Relaxed structures from a DFT study of interstitial B at the 30° Shockley partial in Ge (Fd-3m)

They can include metastable forms and reference structures, such as a clean host or a free molecule. Learned potentials proposed many of the starting structures, and made any amorphous part.

The defect in the dipole's cell (BGe576, net moment 1 μB), relaxed in r2SCAN:
577
Lattice="21.4749 -19.7064 0.976 20.3655 19.7064 -0.8394 0 0 16.0607" pbc="T T T"
Ge 12.513 9.431 -0.335
Ge 28.772 10.243 -0.289
Ge 17.223 6.149 -0.16
Ge 26.491 6.957 -0.188
Ge 26.471 9.407 -0.2
Ge 14.85 10.254 -0.22
Ge 14.873 12.729 -0.203
Ge 17.277 3.69 -0.089
Ge 24.235 3.683 -0.07
Ge 24.185 6.137 -0.132
Ge 19.545 6.96 -0.131
Ge 19.525 9.418 -0.149
Ge 21.846 10.233 -0.146
Ge 21.854 12.692 -0.118
Ge 17.219 13.523 -0.129
Ge 24.17 13.51 -0.146
Ge 17.28 15.983 -0.054
Ge 24.208 15.967 -0.08
Ge 21.933 2.858 -0.044
Ge 19.622 16.81 -0.029
Ge 19.737 -0.418 0.094
Ge 26.621 -0.434 0.109
Ge 15.198 0.406 0.077
Ge 22.034 0.403 0.076
Ge 19.882 -2.873 0.198
Ge 12.935 -0.431 0.154
Ge 12.969 -2.903 0.285
Ge 26.856 -2.88 0.29
Ge 29.324 -6.949 0.435
Ge 10.748 -6.308 0.454
Ge 31.658 -6.087 0.537
Ge 10.741 -3.901 0.455
Ge 31.656 -3.592 0.488
Ge 8.412 -7.031 0.578
Ge 6.145 -2.899 0.698
Ge 34.033 -2.823 0.867
Ge 6.21 -0.413 0.875
Ge 3.956 0.427 0.971
Ge 41.298 -0.424 1.099
Ge 39.012 0.416 1.152
Ge 4.239 2.886 1.198
Ge 34.275 -0.377 1.324
Ge 6.607 3.687 1.28
Ge 6.651 6.155 1.369
Ge 34.559 3.759 1.48
Ge 34.583 6.196 1.526
Ge 8.999 6.942 1.582
Ge 29.962 6.977 1.648
Ge 11.346 10.275 1.645
Ge 32.254 2.974 1.675
Ge 13.712 6.142 1.749
Ge 29.948 9.424 1.677
Ge 9.604 -0.657 1.79
Ge 11.436 2.812 1.754
Ge 13.755 3.675 1.835
Ge 27.663 6.146 1.806
Ge 16.038 6.968 1.829
Ge 16.026 9.435 1.803
Ge 25.314 10.223 1.818
Ge 25.315 12.673 1.841
Ge 18.453 2.864 1.945
Ge 25.408 2.863 1.939
Ge 27.707 3.694 1.866
Ge 20.711 6.137 1.888
Ge 23.024 6.954 1.876
Ge 23.001 9.408 1.859
Ge 18.358 10.241 1.854
Ge 18.374 12.703 1.882
Ge 20.702 13.518 1.899
Ge 20.766 3.68 1.952
Ge 20.755 15.977 1.971
Ge 23.079 16.805 1.952
Ge 16.284 -0.42 2.139
Ge 23.198 -0.423 2.1
Ge 30.066 -0.399 2.052
Ge 11.75 0.383 2.133
Ge 18.582 0.409 2.102
Ge 25.476 0.408 2.089
Ge 18.773 -16.819 2.18
Ge 21.094 -15.987 2.162
Ge 21.141 -13.529 2.241
Ge 21.055 -3.695 2.218
Ge 16.418 -2.877 2.228
Ge 23.364 -2.877 2.229
Ge 16.525 -12.694 2.295
Ge 23.467 -12.71 2.261
Ge 16.523 -10.244 2.326
Ge 23.479 -10.249 2.296
Ge 18.833 -9.424 2.289
Ge 25.808 -9.435 2.347
Ge 18.806 -6.97 2.28
Ge 25.792 -6.972 2.33
Ge 14.171 -6.171 2.343
Ge 21.117 -6.151 2.273
Ge 14.126 -3.715 2.291
Ge 28.07 -3.685 2.336
Ge 32.238 0.624 2.343
Ge 11.896 -9.472 2.445
Ge 28.12 -6.149 2.414
Ge 9.584 -3.014 2.429
Ge 30.39 -2.823 2.421
Ge 30.493 -10.277 2.515
Ge 11.881 -7.031 2.473
Ge 32.841 -6.944 2.578
Ge 7.257 -6.224 2.606
Ge 7.279 -3.785 2.651
Ge 35.19 -6.154 2.778
Ge 7.585 0.373 2.798
Ge 35.235 -3.687 2.858
Ge 37.609 -2.892 2.939
Ge 2.838 -0.428 2.97
Ge 0.554 0.416 3.027
Ge 37.904 -0.436 3.159
Ge 35.646 0.395 3.255
Ge 7.807 2.822 3.269
Ge 35.703 2.88 3.431
Ge 10.178 6.083 3.626
Ge 33.429 7.006 3.553
Ge 10.175 3.586 3.687
Ge 31.098 3.874 3.655
Ge 31.094 6.279 3.676
Ge 12.511 6.944 3.729
Ge 12.515 9.43 3.683
Ge 28.792 10.22 3.72
Ge 26.505 6.962 3.825
Ge 26.479 9.412 3.813
Ge 14.851 10.249 3.802
Ge 14.872 12.722 3.827
Ge 14.947 2.857 3.889
Ge 28.868 2.886 3.871
Ge 17.268 3.685 3.929
Ge 24.249 3.683 3.944
Ge 17.214 6.147 3.856
Ge 24.197 6.138 3.882
Ge 19.539 6.958 3.885
Ge 19.523 9.418 3.865
Ge 21.845 10.234 3.869
Ge 21.86 12.693 3.895
Ge 17.214 13.522 3.895
Ge 24.18 13.511 3.866
Ge 24.229 15.97 3.929
Ge 28.905 0.418 4.039
Ge 21.945 2.862 3.971
Ge 17.27 15.983 3.973
Ge 19.61 16.809 3.994
Ge 19.775 -0.414 4.111
Ge 26.636 -0.415 4.111
Ge 15.072 0.403 4.126
Ge 22.066 0.407 4.103
Ge 22.227 -16.818 4.162
Ge 17.639 -15.981 4.209
Ge 24.566 -15.988 4.19
Ge 17.588 -3.697 4.237
Ge 19.888 -2.87 4.214
Ge 12.766 -0.457 4.232
Ge 17.674 -13.525 4.282
Ge 24.623 -13.526 4.272
Ge 19.989 -12.703 4.258
Ge 26.962 -12.714 4.341
Ge 19.993 -10.245 4.293
Ge 15.366 -9.426 4.343
Ge 22.312 -9.427 4.3
Ge 15.342 -6.976 4.339
Ge 22.288 -6.969 4.289
Ge 17.646 -6.151 4.288
Ge 24.61 -6.155 4.321
Ge 24.552 -3.697 4.258
Ge 12.97 -2.905 4.307
Ge 26.867 -2.864 4.304
Ge 13.068 -10.27 4.423
Ge 26.986 -10.244 4.369
Ge 29.332 -6.946 4.448
Ge 29.325 -9.43 4.493
Ge 10.7 -6.18 4.478
Ge 31.67 -6.09 4.546
Ge 10.683 -3.716 4.487
Ge 31.682 -3.596 4.488
Ge 8.41 -7.036 4.591
Ge 6.189 -2.931 4.704
Ge 6.409 -0.463 4.818
Ge 34.076 -2.849 4.868
Ge 4.11 0.406 4.931
Ge 32.31 0.629 4.91
Ge 34.456 -0.417 5.237
Ge 41.24 -0.426 5.16
Ge 38.956 0.416 5.229
Ge 4.264 2.876 5.199
Ge 6.623 3.679 5.274
Ge 6.661 6.151 5.372
Ge 34.591 3.775 5.457
Ge 34.596 6.211 5.533
Ge 32.296 2.985 5.561
Ge 9.005 6.943 5.592
Ge 29.955 7.009 5.727
Ge 29.944 9.445 5.728
Ge 11.346 10.279 5.661
Ge 11.404 2.793 5.785
Ge 13.7 6.13 5.771
Ge 27.662 6.152 5.83
Ge 16.031 6.959 5.848
Ge 16.024 9.426 5.823
Ge 25.314 10.22 5.833
Ge 13.736 3.657 5.856
Ge 27.706 3.699 5.878
Ge 20.713 6.14 5.9
Ge 23.027 6.954 5.888
Ge 23.001 9.408 5.872
Ge 18.358 10.235 5.869
Ge 18.38 12.696 5.896
Ge 25.309 12.669 5.862
Ge 20.708 13.516 5.911
Ge 30.277 -0.359 5.962
Ge 18.459 2.867 5.957
Ge 25.414 2.864 5.961
Ge 20.77 3.684 5.964
Ge 20.765 15.975 5.979
Ge 23.092 16.806 5.958
Ge 16.315 -0.421 6.108
Ge 23.232 -0.417 6.133
Ge 18.601 0.412 6.09
Ge 25.529 0.41 6.122
Ge 18.761 -16.816 6.201
Ge 21.086 -15.983 6.184
Ge 21.062 -3.69 6.235
Ge 16.421 -2.877 6.235
Ge 23.373 -2.872 6.245
Ge 21.138 -13.524 6.259
Ge 16.535 -12.684 6.304
Ge 23.464 -12.701 6.279
Ge 16.528 -10.235 6.34
Ge 23.483 -10.239 6.311
Ge 18.838 -9.418 6.306
Ge 18.81 -6.964 6.299
Ge 25.805 -6.958 6.343
Ge 21.122 -6.146 6.29
Ge 14.132 -3.716 6.312
Ge 28.102 -3.659 6.344
Ge 11.574 0.356 6.256
Ge 11.897 -9.468 6.434
Ge 25.813 -9.424 6.364
Ge 11.886 -7.032 6.437
Ge 14.176 -6.17 6.351
Ge 28.137 -6.13 6.424
Ge 30.436 -2.797 6.415
Ge 30.495 -10.276 6.53
Ge 32.836 -6.94 6.599
Ge 7.252 -6.235 6.626
Ge 9.55 -3.004 6.578
Ge 7.258 -3.796 6.698
Ge 35.183 -6.15 6.806
Ge 35.226 -3.68 6.895
Ge 2.916 -0.426 6.924
Ge 7.397 0.412 6.922
Ge 37.59 -2.882 6.966
Ge 0.635 0.418 6.99
Ge 37.756 -0.413 7.221
Ge 9.531 -0.652 7.255
Ge 35.457 0.453 7.331
Ge 7.769 2.846 7.303
Ge 35.666 2.919 7.453
Ge 31.164 3.698 7.648
Ge 10.168 6.089 7.646
Ge 33.437 7.013 7.565
Ge 10.156 3.593 7.709
Ge 31.146 6.158 7.683
Ge 12.505 6.948 7.747
Ge 12.512 9.434 7.7
Ge 28.775 10.241 7.745
Ge 26.495 6.957 7.842
Ge 26.473 9.407 7.831
Ge 14.851 10.249 7.819
Ge 14.876 12.722 7.843
Ge 14.962 2.856 7.9
Ge 28.879 2.89 7.88
Ge 17.275 3.692 7.942
Ge 24.188 6.137 7.898
Ge 17.222 6.15 7.871
Ge 19.544 6.962 7.9
Ge 19.525 9.419 7.882
Ge 21.846 10.234 7.885
Ge 21.854 12.692 7.913
Ge 17.221 13.521 7.903
Ge 24.171 13.51 7.884
Ge 24.209 15.967 7.95
Ge 29.123 0.448 8.015
Ge 21.94 2.86 7.985
Ge 24.243 3.684 7.958
Ge 17.283 15.981 7.978
Ge 19.627 16.809 8.002
Ge 19.745 -0.415 8.127
Ge 26.798 -0.404 8.103
Ge 15.192 0.407 8.109
Ge 22.046 0.405 8.112
Ge 22.25 -16.816 8.165
Ge 17.624 -15.98 8.229
Ge 24.585 -15.988 8.191
Ge 19.885 -2.87 8.229
Ge 12.931 -0.431 8.186
Ge 17.669 -13.521 8.299
Ge 24.633 -13.526 8.278
Ge 19.987 -12.701 8.275
Ge 26.972 -12.719 8.35
Ge 19.997 -10.242 8.308
Ge 22.317 -9.421 8.316
Ge 22.299 -6.962 8.303
Ge 17.638 -6.148 8.305
Ge 24.622 -6.144 8.334
Ge 17.583 -3.692 8.253
Ge 24.569 -3.684 8.27
Ge 12.968 -2.903 8.316
Ge 26.894 -2.859 8.315
Ge 13.052 -10.248 8.438
Ge 26.991 -10.246 8.381
Ge 15.363 -9.429 8.359
Ge 15.333 -6.978 8.356
Ge 29.327 -9.426 8.507
Ge 29.33 -6.94 8.464
Ge 10.748 -6.308 8.485
Ge 10.74 -3.901 8.486
Ge 31.67 -3.58 8.51
Ge 8.412 -7.033 8.611
Ge 31.664 -6.078 8.565
Ge 6.146 -2.901 8.727
Ge 34.045 -2.813 8.897
Ge 6.21 -0.414 8.903
Ge 3.957 0.427 8.998
Ge 41.323 -0.426 9.122
Ge 39.045 0.421 9.171
Ge 4.24 2.886 9.227
Ge 34.281 -0.361 9.349
Ge 6.607 3.689 9.31
Ge 6.652 6.157 9.399
Ge 34.576 3.783 9.504
Ge 34.595 6.217 9.552
Ge 8.999 6.946 9.613
Ge 32.275 2.996 9.691
Ge 29.966 6.992 9.698
Ge 29.948 9.434 9.721
Ge 11.345 10.285 9.678
Ge 9.601 -0.657 9.822
Ge 11.435 2.812 9.785
Ge 13.711 6.142 9.781
Ge 27.668 6.15 9.839
Ge 16.027 9.432 9.839
Ge 25.315 10.223 9.848
Ge 13.753 3.675 9.866
Ge 27.711 3.697 9.894
Ge 20.71 6.138 9.917
Ge 16.039 6.966 9.862
Ge 23.024 6.954 9.905
Ge 23.002 9.408 9.889
Ge 18.358 10.24 9.885
Ge 18.376 12.702 9.914
Ge 25.315 12.673 9.872
Ge 20.703 13.518 9.93
Ge 18.454 2.865 9.973
Ge 25.417 2.864 9.966
Ge 20.767 3.682 9.979
Ge 20.757 15.976 10.003
Ge 23.081 16.805 9.982
Ge 23.258 -0.416 10.108
Ge 30.189 -0.363 10.127
Ge 18.58 0.41 10.128
Ge 25.564 0.409 10.081
Ge 18.79 -16.813 10.197
Ge 21.107 -15.983 10.186
Ge 21.066 -3.688 10.245
Ge 16.282 -0.419 10.168
Ge 11.747 0.383 10.165
Ge 21.148 -13.524 10.269
Ge 16.536 -12.681 10.325
Ge 23.473 -12.704 10.29
Ge 23.485 -10.242 10.325
Ge 18.84 -9.416 10.318
Ge 18.813 -6.962 10.309
Ge 21.125 -6.144 10.301
Ge 14.126 -3.713 10.321
Ge 16.418 -2.876 10.258
Ge 23.378 -2.87 10.254
Ge 16.529 -10.233 10.355
Ge 25.814 -9.426 10.377
Ge 25.802 -6.961 10.36
Ge 14.171 -6.168 10.374
Ge 28.131 -6.135 10.444
Ge 28.092 -3.667 10.364
Ge 30.494 -10.271 10.546
Ge 11.897 -9.466 10.479
Ge 11.882 -7.027 10.505
Ge 9.583 -3.015 10.461
Ge 30.416 -2.805 10.451
Ge 32.348 0.698 10.511
Ge 32.838 -6.93 10.614
Ge 7.257 -6.224 10.637
Ge 7.279 -3.784 10.681
Ge 35.186 -6.136 10.816
Ge 7.582 0.373 10.829
Ge 35.224 -3.66 10.903
Ge 37.612 -2.894 10.971
Ge 2.845 -0.428 10.999
Ge 0.564 0.417 11.056
Ge 37.961 -0.446 11.179
Ge 35.729 0.428 11.207
Ge 7.805 2.823 11.299
Ge 35.746 2.904 11.439
Ge 33.436 7.004 11.583
Ge 10.174 3.587 11.717
Ge 31.082 3.856 11.653
Ge 10.177 6.085 11.657
Ge 31.103 6.268 11.722
Ge 12.514 9.432 11.714
Ge 12.511 6.946 11.759
Ge 26.478 9.412 11.845
Ge 28.79 10.227 11.757
Ge 14.849 10.254 11.833
Ge 14.948 2.856 11.918
Ge 28.854 2.891 11.913
Ge 17.215 6.144 11.887
Ge 24.196 6.137 11.91
Ge 19.539 6.958 11.915
Ge 26.503 6.961 11.854
Ge 19.524 9.418 11.895
Ge 21.845 10.234 11.899
Ge 14.87 12.728 11.858
Ge 21.861 12.693 11.926
Ge 17.215 13.521 11.925
Ge 24.18 13.512 11.897
Ge 21.945 2.861 11.996
Ge 17.269 3.683 11.959
Ge 24.248 3.682 11.968
Ge 17.271 15.981 12.006
Ge 24.229 15.971 11.96
Ge 19.611 16.808 12.025
Ge 19.785 -0.414 12.124
Ge 26.667 -0.41 12.144
Ge 22.082 0.406 12.104
Ge 28.941 0.431 12.066
Ge 22.229 -16.817 12.192
Ge 17.673 -15.968 12.227
Ge 24.568 -15.987 12.22
Ge 19.891 -2.87 12.24
Ge 15.071 0.403 12.155
Ge 17.687 -13.515 12.309
Ge 24.625 -13.525 12.301
Ge 19.999 -12.696 12.287
Ge 19.998 -10.239 12.322
Ge 22.317 -9.423 12.329
Ge 22.292 -6.965 12.318
Ge 17.648 -6.151 12.317
Ge 17.59 -3.697 12.265
Ge 24.556 -3.693 12.286
Ge 12.97 -2.905 12.338
Ge 26.873 -2.862 12.331
Ge 12.765 -0.457 12.263
Ge 26.963 -12.712 12.371
Ge 26.987 -10.242 12.399
Ge 15.367 -9.426 12.374
Ge 15.343 -6.976 12.369
Ge 24.614 -6.151 12.35
Ge 13.068 -10.271 12.455
Ge 29.325 -9.424 12.524
Ge 29.33 -6.939 12.481
Ge 10.7 -6.179 12.51
Ge 10.683 -3.716 12.519
Ge 31.666 -3.571 12.53
Ge 8.408 -7.031 12.626
Ge 31.665 -6.071 12.584
B 32.731 0.878 12.57
Ge 6.188 -2.929 12.734
Ge 34.041 -2.767 12.889
Ge 6.407 -0.461 12.851
Ge 4.107 0.407 12.966
Ge 41.253 -0.426 13.19
Ge 34.402 -0.286 13.161
Ge 4.261 2.877 13.232
Ge 38.975 0.418 13.258
Ge 6.621 3.68 13.305
Ge 6.661 6.151 13.403
Ge 32.387 2.889 13.456
Ge 34.649 3.767 13.482
Ge 34.6 6.206 13.561
Ge 9.005 6.944 13.622
Ge 11.345 10.283 13.691
Ge 11.405 2.794 13.815
Ge 13.7 6.129 13.8
Ge 29.951 7.003 13.758
Ge 16.025 9.425 13.85
Ge 29.945 9.442 13.76
Ge 13.737 3.656 13.886
Ge 27.691 3.697 13.919
Ge 20.713 6.138 13.929
Ge 27.656 6.151 13.861
Ge 16.032 6.958 13.877
Ge 23.026 6.953 13.916
Ge 23.001 9.407 13.902
Ge 18.358 10.234 13.9
Ge 25.312 10.22 13.863
Ge 18.38 12.696 13.926
Ge 25.309 12.669 13.893
Ge 20.708 13.516 13.942
Ge 18.459 2.865 13.985
Ge 25.399 2.863 13.991
Ge 20.77 3.682 13.991
Ge 20.765 15.976 14.01
Ge 23.091 16.806 13.989
Ge 16.32 -0.422 14.133
Ge 23.208 -0.421 14.146
Ge 30.057 -0.391 14.114
Ge 18.608 0.41 14.11
Ge 25.495 0.408 14.131
Ge 18.766 -16.815 14.229
Ge 21.089 -15.984 14.216
Ge 21.139 -13.526 14.29
Ge 16.54 -12.687 14.333
Ge 23.463 -12.704 14.309
Ge 23.479 -10.244 14.342
Ge 18.838 -9.42 14.336
Ge 18.807 -6.966 14.329
Ge 21.119 -6.149 14.319
Ge 14.133 -3.717 14.342
Ge 21.057 -3.693 14.263
Ge 16.423 -2.878 14.264
Ge 23.367 -2.876 14.272
Ge 11.576 0.357 14.287
Ge 16.528 -10.238 14.37
Ge 25.808 -9.431 14.394
Ge 25.794 -6.968 14.375
Ge 14.177 -6.172 14.382
Ge 28.071 -3.679 14.381
Ge 11.897 -9.472 14.467
Ge 11.886 -7.034 14.468
Ge 28.122 -6.145 14.46
Ge 30.393 -2.82 14.47
Ge 30.495 -10.274 14.559
Ge 32.835 -6.934 14.627
Ge 9.55 -3.003 14.609
Ge 32.249 0.564 14.636
Ge 7.249 -6.23 14.658
Ge 7.257 -3.793 14.73
Ge 35.175 -6.121 14.823
Ge 35.212 -3.639 14.905
Ge 37.589 -2.877 14.993
Ge 2.91 -0.426 14.96
Ge 0.626 0.416 15.031
Ge 7.397 0.411 14.954
Ge 37.756 -0.41 15.234
Ge 9.533 -0.651 15.285
Ge 35.445 0.446 15.339
Ge 7.768 2.846 15.333
Ge 35.666 2.905 15.5
Ge 31.166 3.611 15.639
Ge 33.428 6.987 15.594
Ge 10.156 3.593 15.739
Ge 10.168 6.089 15.675
Ge 31.14 6.106 15.691
Ge 12.506 6.946 15.775
Ge 14.964 2.856 15.93
Ge 28.851 2.852 15.912
Ge 28.883 0.399 16.094
Ge 22.244 -16.817 16.201
Ge 24.58 -15.99 16.225
Ge 17.624 -15.987 16.262
Ge 17.665 -13.528 16.331
Ge 24.63 -13.528 16.31
Ge 19.982 -12.707 16.306
Ge 19.991 -10.249 16.339
Ge 22.31 -9.431 16.347
Ge 22.286 -6.974 16.335
Ge 17.635 -6.154 16.335
Ge 17.58 -3.697 16.283
Ge 24.542 -3.705 16.303
Ge 26.969 -12.723 16.381
Ge 26.987 -10.251 16.412
Ge 15.357 -9.439 16.389
Ge 15.329 -6.986 16.386
Ge 24.606 -6.161 16.367
Ge 13.047 -10.266 16.468
Ge 29.323 -9.432 16.539
